According to HSE, orthorhombic Zn2PBr (space group Pna21) has a magnetization M of 0.00 μB/atom. According to r²SCAN, triclinic VSbO5 (space group P-1) has a magnetization M of 0.00 μB/atom.